Computed values

WC predicts that a (010)-oriented SnSi5 surface (Imm2) (5.9 Å thick hydrogen-passivated film) has a conduction band minimum below the vacuum level of 3.13 eV.

RPBE+D3 predicts that the (110) surface of 3C-SiC (F-43m) (7.8 Å film, hydrogen-capped) has a conduction band minimum below the vacuum level of 2.93 eV.

TPSS predicts that a 2D form of CdTeMoO6 (P-421m) (1-layer) has a conduction band minimum below the vacuum level of 4.76 eV.

GGA-PBE gives a (110)-oriented rock-salt CaO surface (Fm-3m) (6.8 Å thick) a conduction band minimum below the vacuum level of 1.47 eV. In experiments on CaO (Fm-3m), the electron affinity is 1 eV.

GGA-PBE predicts that the (11-20) surface of InGaAl2N4 (P3m1) (6.5 Å film) has a conduction band minimum below the vacuum level of 4.09 eV.

r²SCAN predicts that a 2D form of InTe has a conduction band minimum below the vacuum level of 3.65 eV.

GGA-PBE predicts that a (100)-oriented Sb2POCl surface (P4/nmm) (7.8 Å thick) has a conduction band minimum below the vacuum level of 4.18 eV.

HSE predicts that a (001)-oriented NaAsF6 surface (Fm-3m) (4.0 Å thick) has a conduction band minimum below the vacuum level of 3.43 eV.

HSE03 gives a (010)-oriented ordered Sc0.8Al0.2N surface (Immm) (4.4 Å thick) a conduction band minimum below the vacuum level of 2.26 eV.

HSE predicts that a (11-20)-oriented Ga2AlAs3 surface (P3m1) (8.0 Å thick) has a conduction band minimum below the vacuum level of 3.86 eV.

r²SCAN gives a (010)-oriented RbInBr4 surface (P21/c) (7.2 Å thick) a conduction band minimum below the vacuum level of 3.62 eV.

GGA-PBEsol predicts that a (11-20)-oriented Li4NCl surface (R-3m) (3.6 Å thick) has a conduction band minimum below the vacuum level of 1.90 eV.

HSE gives a (100)-oriented Cd2ZnTe3 surface (I-4m2) (9.0 Å thick) a conduction band minimum below the vacuum level of 3.35 eV.

PBE+D3(BJ) gives a 2D form of ordered TiS1.5Se0.5 (Cm) (3-layer) (remark: doubtful) a conduction band minimum below the vacuum level of 5.85 eV.

GGA-PBEsol predicts that a 2D form of Bi2Sb4Se9 has a conduction band minimum below the vacuum level of 5.01 eV.

optB88-vdW gives a (010)-oriented ordered Ga0.2Al0.8As surface (Cm) (8.0 Å thick) a conduction band minimum below the vacuum level of 4.21 eV.

HSE06@PBE predicts that a (11-20)-oriented A-type Y2O3 surface (5.5 Å thick) has a conduction band minimum below the vacuum level of 1.41 eV. Experimentally, Y2O3 (Ia-3) has an electron affinity of 1.84 eV.

GGA-PBE gives a (11-20)-oriented ordered In0.5Al0.5As0.5Sb0.5 surface (P3m1) (8.6 Å thick) a conduction band minimum below the vacuum level of 3.96 eV.

GGA-PBEsol gives a (0001)-oriented InCu3O2 surface (R-3m) (13.1 Å thick) a conduction band minimum below the vacuum level of 4.03 eV.

SCAN predicts that the (100) surface of GeSi3 (Pmn21) (7.8 Å film, hydrogen-capped) has a conduction band minimum below the vacuum level of 3.04 eV.

PBEsol+D3(BJ) predicts that a (110)-oriented chalcopyrite BeSnAs2 surface (I-42d) (7.9 Å thick) has a conduction band minimum below the vacuum level of 4.52 eV.

GGA-PBE predicts that a (11-20)-oriented PbSnSe2 surface (R-3m) (8.7 Å thick) has a conduction band minimum below the vacuum level of 3.67 eV.

DFT-LDA predicts that a 2D form of SnSSe (P63mc) (4-layer) (remark: doubtful) has a conduction band minimum below the vacuum level of 6.02 eV.

GGA-PBEsol gives a slab model of the (110) surface of InN (about 11 Å thick, with gallium in place of the outermost indium) a conduction band minimum below the vacuum level of 5.17 eV.

PBE+D3(BJ) gives a 2D form of Sn3SSe5 (Cm) (1-layer) (remark: doubtful) a conduction band minimum below the vacuum level of 5.14 eV.

TPSS gives a (11-20)-oriented CaAgAs surface (P63/mmc) (11.1 Å thick) a conduction band minimum below the vacuum level of 3.99 eV.

PBE+D3 predicts that a sheet of Bi2Sb4Se2Te7 (Cm) (1 layer) (remark: doubtful) has a conduction band minimum below the vacuum level of 4.37 eV.

HSE gives a (010)-oriented ordered Al0.75In0.25N surface (Cm) (4.8 Å thick) a conduction band minimum below the vacuum level of 3.67 eV.

HSE predicts that a sheet of AlGa3Te2SeS (remark: doubtful) has a conduction band minimum below the vacuum level of 3.71 eV.

PBE+D3(BJ) predicts that a 2D form of ordered Hf0.5Zr0.5SnS4 (Pm) (2-layer) has a conduction band minimum below the vacuum level of 5.34 eV.

HSE gives the (001) surface of rutile TiO2 (P42/mnm) (7.4 Å film) a conduction band minimum below the vacuum level of 3.60 eV. As measured, TiO2 (rutile, P42/mnm) has an electron affinity of 3.9 eV (approximate).

GGA-PBE gives a (110)-oriented tetragonal AgGaS2 surface (8.0 Å thick) a conduction band minimum below the vacuum level of 4.22 eV.